Compound & Symmetry & Functional & Result \\
\hline
SrMg2F6 & P-31m, No. 162 & r²SCAN+D3(BJ) & reciprocal of the direction-averaged inverse hole effective mass 5.717 m_0 \\
Nb3NiMo4 & P4/mmm, No. 123 & r2SCAN & mean atomic volume 16 Å^3/atom \\
TiTaMoRu3 & P3m1, No. 156 & PET-MAD-S 1.6 (machine-learned potential) & lowest ω_opt(Γ) (< 0 if imaginary) 107.4 cm⁻¹ \\
RaCaSe2 & R-3m, No. 166 & optB88-vdW & m_e* 0.42 m_0 \\